First-principles data

DFT-PBE gives intermetallic PdNi3In2 (P-6m2) a density of states within about 0.2 eV of the Fermi energy of 0.848 states/eV per atom.

DFT-PBEsol gives Hf4C3N (Pm-3m) a density of states within about 0.2 eV of the Fermi energy of 0.179 states/eV per atom.

revPBE+D3(BJ) predicts that Se (Pbam) has a density of states within about 0.2 eV of the Fermi energy of 0.468 states/eV per atom and a relative energy E_rel (reference: P3121 structure) of 88.77 meV per atom.

DFT-PBEsol predicts that PtPd2NiSi4 (Pm) has a density of states within about 0.2 eV of the Fermi energy of 0.273 states/eV per atom.

DFT-PBEsol predicts that the titanium bismuth aluminum oxide TiBiAl2O6 (R3) (using the TiBiFe2O6 cell parameters) has a density of states within about 0.2 eV of the Fermi energy of 0.561 states/eV per atom, a spin polarization near EF of 99.96 % and a maximum site-projected spin moment of 0.819 μ_B.

DFT (LDA) predicts that B2 AgMg (using the AgCd cell parameters) has a density of states within about 0.2 eV of the Fermi energy of 0.277 states/eV per atom and a ⟨vF⟩ of 12.78 10⁵ m/s.

PBE+D3(BJ) gives TiSSe (P-3m1) (using the SnSSe cell parameters) (remark: doubtful) a density of states within about 0.2 eV of the Fermi energy of 0.217 states/eV per atom.

PBE+D3(BJ) predicts that RuSe2 (P63/mmc) has a density of states within about 0.2 eV of the Fermi energy of 0.972 states/eV per atom, a G_VRH of 18.67 GPa, a modulus of elasticity (Hill average) of 50.33 GPa and an energy relative to the pyrite phase of 364.5 meV per atom.

WC predicts that intermetallic ScAg2 (P6/mmm) (pressurized to 3 GPa) has a density of states within about 0.2 eV of the Fermi energy of 0.938 states/eV per atom and a ⟨vF⟩ of 4.096 10⁵ m/s.

DFT-r2SCAN gives TiMo2Si2C5 (R3m) (+1.5% uniaxial strain along [1-100]) a density of states within about 0.2 eV of the Fermi energy of 0.406 states/eV per atom.

WC predicts that intermetallic PdAl2 (Fm-3m) has a density of states within about 0.2 eV of the Fermi energy of 0.389 states/eV per atom and a ⟨vF⟩ of 10.58 10⁵ m/s.

DFT (LDA) predicts that NbMoSSe3 (P3m1) (+1% (0001) biaxial strain, out-of-plane dimension fixed) has a density of states within about 0.2 eV of the Fermi energy of 0.458 states/eV per atom.

DFT-PBE gives Fe2PtNi5 (Pmmm) (-3% biaxial strain in the (001) plane) a density of states within about 0.2 eV of the Fermi energy of 0.824 states/eV per atom, a spin polarization near EF of -58.51 %, a maximum site-projected spin moment of 2.936 μ_B, a strain energy Es of 19.63 meV per atom and an average in-plane stress (σxx + σyy)/2 (tensile > 0) of -9.266 GPa.

DFT-r2SCAN gives TiPtSiGe (Pmn21) (+3% uniaxial strain along [100]) (remark: doubtful: the average over energy may be far from the value at the Fermi level itself, and can even change the other way) a density of states within about 0.2 eV of the Fermi energy of 0.342 states/eV per atom.

LAK predicts that the hafnium zirconium titanium silicide Hf2ZrTiSi4 (Pmm2) has a density of states within about 0.2 eV of the Fermi energy of 0.383 states/eV per atom.

WC predicts that intermetallic ZrMoNi6 (Pmm2) has a density of states within about 0.2 eV of the Fermi energy of 0.813 states/eV per atom.